Computed values

HSE06 predicts that tetragonal Au1 Cs5 O2 S1 [P4/mmm] has an atomic volume of 37.1 A^3/atom. PBEsol predicts that PtCoGa [C2/m] has a near-Fermi-level density of states (DOS, window half-width ≈ 0.2 eV) of 0.968 states/eV per atom, a near-E_F spin polarization of -64.11 %, a modulus of rigidity (Hill average) of 69.84 GPa, an isotropic Young's modulus in the Voigt–Reuss–Hill (VRH) scheme of 188.2 GPa, a highest spin moment of any atom of 1.377 μ_B and a VRH Poisson's ratio of 0.348.